Vacancy-assisted Sb migration in tantalum carbide (TaC) in Fm$\bar{3}$m (C-site species + V_C pair, chemical-potential range cut off by elemental precipitation or spontaneous vacancies, stability against other compounds not imposed) was studied in optB86b-vdW on r²SCAN geometries (remark: the same calculation in r2SCAN missed its lab check; may not be converged with the cell's size; diffusion in real samples may be far faster), where its activation energy for diffusion including vacancy formation in the tantalum-rich limit equals 3.43 eV and its activation energy for diffusion including vacancy formation in the carbon-rich limit equals 4.03 eV.

the Pt(CH$_{2}$)(CH$_{3}$)(CO)$_{2}$ + CH$_{4}$ abstraction channel of the gas-phase Pt(CH$_{3}$)$_{2}$(CO)$_{2}$ + CH$_{3}$ reaction was studied in PBE0-D3(BJ)//ωB97X-D3(BJ) (remark: the same calculation in ωB97M-V missed its lab check on activation energies), where its activation enthalpy at 298 K relative to the separated reactants on the doublet surface equals 29.8 kJ/mol.

Within r²SCAN, a vacancy on the N sublattice neighboring C incorporated on the Si sublattice in β-Si$_{3}$N$_{4}$ (N site, CN = 3 (Si), d$_{avg}$ = 1.73 Å, M = 0 μB (q = +1), 1 μB (q = 0)) (remark: such values missed their lab check) is found to have a Franck–Condon relaxation energy in charge state +1 after a vertical transition from charge state 0 of 1.14 eV, a Huang–Rhys factor S for relaxation in charge state +1 from the geometry of charge state 0 of 13, a 1D effective phonon energy ħΩ, charge +1, +1/0 CCD of 82 meV, a Franck–Condon relaxation energy in charge state 0 after a vertical transition from charge state +1 of 0.84 eV, a Huang–Rhys factor S for relaxation in charge state 0 from the geometry of charge state +1 of 10 and a 1D effective phonon energy ħΩ, charge 0, +1/0 CCD of 73 meV.

Within r²SCAN+rVV10, a short-circuited NbN(111)/Al$_{0.86}$Sc$_{0.14}$N(0001)/NbN(111) capacitor with a wurtzite film and Nb-terminated electrodes (abrupt-interface single-domain slab with 8 cation planes, minority cations forming ordered zigzag chains, film lattice imposed in plane on NaCl-structure NbN, polarization directed toward higher plane numbers) (remark: not checked against measurements) is found to have an out-of-plane polar shift between the cation and anion sublattices at cation layer 7 of 0.59 Å and an out-of-plane polar shift between the cation and anion sublattices at cation layer 8 of 0.61 Å.

The reaction Sn-O + H2 → Sn-H + H-O of one molecule with one Sn-O bond in ZnSnO$_{3}$ with an amorphous structure (at one 1.96 Å bond picked for a low transition state, with the attacked Sn bonded to 5 O, and the leaving O to 2 Zn and 1 Sn at angles of 104° and 124° to the bond, at the transition state) was studied in r²SCAN+rVV10 (remark: a learned potential made the glass; reducing the cations instead may be far more favourable; the attacked bond doesn't fully break; a higher saddle may lie on the way), where its Bader effective charge of the Sn being attacked equals 2.47 e, its net atomic charge of the leaving O from Bader analysis equals -1.20 e, its atoms-in-molecules (AIM) net charge of the molecule's attacking hydrogen equals -0.37 e and its net Bader charge on the transferring H equals 0.44 e.

loss of one H from SiHOC(CH$_{3}$)(CHC(CH$_{3}$)(O))* to form SiOC(CH$_{3}$)(CHC(CH$_{3}$)(O))* and H* on iridium (100) was studied in rev-vdW-DF2 (remark: not checked against measurements), where its reaction energy for separately adsorbed reactants and products equals -0.42 eV.

An O atom (neighbours In at 2.06 Å (which has 6 O), In at 2.06 Å (5 O), In at 2.17 Å (6 O)) in amorphous InGaO_x (In/Ga = 3/1) (defect-free, melt-quenched sample 8) was studied in r²SCAN (remark: not checked against measurements; a learned potential made the glass), where its ΔE$_{B}$(O 1s, initial state) with respect to the pristine-film O average equals -0.54 eV.

Within HSE, Be on Si's site in 4H-SiC in P63mc (4H polytype, charge -1, spin 1/2, on the hexagonal site of Si, about Cs symmetry, nucleus: Si with 4 C at 1.86 to 1.90 Å, 1.86 Å from the atom with the most spin) is found to have a net unpaired spin inside the atomic Voronoi polyhedron of 0.004 electrons, a site-projected net spin of s character (PAW sphere) of -0.003 electrons, a spin-up minus spin-down p occupation in the atom's PAW sphere of -0.007 electrons and a d-orbital spin population in the atom's PAW sphere of 0.009 electrons.

Within HSE, a P vacancy near the interface of Al2O3 on In-terminated InP(001) (2.0 Å into the InP from interface 1, the upper cation-terminated (001) face of InP against Al2O3, at a site bonded to 4 In) (remark: one site in one model; shallow levels aren't counted; includes a wider rearrangement of the stack; a charge may be bound only by the small cell) is found to have a thermodynamically stable charge state for E$_{F}$ at the InP valence band maximum of 1 e and an equilibrium charge state with E$_{F}$ at the conduction band edge of InP of -1 e.

Co incorporated on the In sublattice in bixbyite In$_{2}$O$_{3}$ (In site, CN = 6 (O), d$_{avg}$ = 2.18 Å, M = 4 μB (q = 0), 3 μB (q = -1)) was studied in HSE, where its (0/-) level relative to the valence band maximum equals 2.05 eV and its (0/-) level's depth below the conduction band minimum equals 0.55 eV.

Within r²SCAN+rVV10, the band of the Sn-O stretch of OH bonded to Sn (the higher in wavenumber of 2 such; one mode per cell) at the reacting site before the step Sn-O-H* + HfCl4 → Sn-O-HfCl3* + HCl (earlier: SnCl4 binds at O-H and loses Cl as HCl, then H2O replaces the grafted group's Cl with OH, releasing HCl (three times)) on α-cristobalite SiO2(101) with 4.9 single silanols per nm² (1.6 nm² cell) (remark: not checked against measurements) is found to have a per-cell infrared absorption intensity for light polarized normal to the surface of 41 km/mol.

A surface F atom (bonded to Hf, and to Mg of the adsorbate; 0.1 Å above the adsorbate-free surface's top heavy atom) beside intact adsorbed MgCp2 on fluorinated monoclinic HfO$_{2}$($\bar{1}$11) with a surface F density of 18.3 × 10¹⁴ cm⁻² (surface concentration Γ = 0.76 nm⁻²) was studied in r²SCAN on r²SCAN+rVV10 geometries (remark: the surface is metastable, as it has a lower form; partly dissociated, with a bond stretched by over 18%; a bond of the surface opens), where its ground-state QTAIM charge of F equals -0.78 e and its Bader charge on F in the core-hole state, including the charge of the hole equals -0.01 e.